DFT results

Calculations on monoclinic ZnAg₂Y (space group C2/c) with PET-OMat-S (machine-learned potential) yield a volume of 20.4 Å³/atom. With GGA-PBEsol, we obtain for cubic SnZnCa₂ (space group Fm-3m) a shear modulus (Hill average) of 29.01 GPa, a Young's modulus (Hill average) of 69.99 GPa, an elastic constant C11 of 67.44 GPa, an elastic constant C12 of 25.88 GPa, an elastic constant C44 of 36.27 GPa and a Poisson's ratio (Hill average) of 0.206. Calculations on trigonal Al₃Cd₂ (space group P-3m1) with optB86b-vdW (remark: doubtful: it includes the strain energy of another functional's geometry) yield a formation energy of 0.28 eV/atom. Calculations on orthorhombic LaSb₂ (space group Cmmm) with vdW-DF2 yield a density of states within about 0.2 eV of the Fermi level of 0.541 states/eV per atom. With HISS, we obtain for Zr3Co3Zn2Hg (space group Amm2) a density of states within about 0.4 eV of the Fermi level of 0.374 states/eV per atom, a spin polarisation near the Fermi level of 20.13 % and a largest spin moment on one atom of 1.840 μB. Calculations on rhombohedral PtSnNbS₆ (space group R3) with rVV10 yield a density of states within about 0.2 eV of the Fermi level of 0.432 states/eV per atom. With SCAN, we obtain for VFe2Al (space group Fm-3m) (+0.5% biaxial strain in the (001) plane) a volume of 11.3 Å³/atom. Calculations on Ba2CoOsO6 (space group I4/mmm) with PBEsol+SOC (remark: not the ground state) yield a density of states within about 0.4 eV of the Fermi level of 0.651 states/eV per atom, a largest spin moment on one atom of 2.546 μB and a largest orbital moment on one atom, in size of 0.215 μB.